Simulation summary

Task: estimate the r²SCAN result for Sc3Ru2PdIn3 (space group P-62m).
Answer: per-atom electron population of the occupied In(5s) states 1.2, occupied In 5s band centre relative to E_F -6.00 eV, per-atom electron population of the occupied In(5p) states 2.2 and occupied In 5p band centre relative to E_F -2.74 eV